La$_4$MgMo$_2$O$_{12}$ [P$\bar{1}$, triclinic] by r2SCAN+U => net spin moment 0.00 μB per atom
La$_{16}$CoCu$_{15}$Sb$_{32}$ [I$\bar{4}$2m, tetragonal] by r2SCAN+rVV10 (remark: the magnetic order is undecided) => net spin moment 0.00 μB per atom
AuSbTe [C2/c, monoclinic] by r2SCAN meta-GGA => net spin moment 0.00 μB per atom
AuSc3N [Pm-3m] by r2SCAN meta-GGA => net spin moment 0.15 μB per atom